Crystal	Symmetry	Case	Functional	Remark	Result
ZnY₂Pd₃	P4/mmm, tetragonal	-1% biaxial strain in the (001) plane	PET-OMat-S (machine-learned potential)	-	energy relative to the unstrained cell 1.226 meV/atom; mean in-plane stress, positive in tension -1.026 GPa
V₃GeN	Cmcm, orthorhombic	+3.6% biaxial strain in the (001) plane	optB86b-vdW	-	density of states within about 0.2 eV of the Fermi level 0.808 states/eV per atom
Al₂In₄SbPAs₄	Cm, monoclinic	-	DD-RSH-CAM+SOC	-	computed band gap 0.86 eV
MgCdZn₂O₄	R3m, rhombohedral	+3% biaxial strain in the (11-20) plane, other dimensions held	PBEsol	doubtful: the gap is so narrow that the bands may be inverted	hole mass (harmonic mean over directions) 0.364 m_e
C₄H₄TlI₃N₂	P1̄, triclinic	-1.5% uniaxial strain along [010]	GW (G0W0 from r2SCAN)	-	computed band gap 3.91 eV
BiInS3	R3m	-	r2SCAN+D4	-	hole mass (harmonic mean over directions) 0.821 m_e
Au₆In₂Sn	C2/m, monoclinic	-	r2SCAN	-	energy of formation -0.12 eV/atom
WAu₂Ni₂	C2/m, monoclinic	-	AM05	doubtful: it includes the strain energy of another functional's geometry	energy of formation 0.13 eV/atom
Rb₃TaTe₄	I4̄3m, cubic	-	DSH	-	computed smallest direct gap 2.744 eV
Ti6AgAu	Pm-3	-	PET-MAD-S 1.6 (machine-learned potential)	-	energy of formation -0.18 eV/atom
Hg₄SSe₂Te	I4̄2m, tetragonal	-	SCAN+rVV10	-	computed band gap 0.00 eV
LaCuSb	P6₃/mmc, hexagonal	-	LDA	doubtful: it includes the strain energy of another functional's geometry	energy of formation -0.79 eV/atom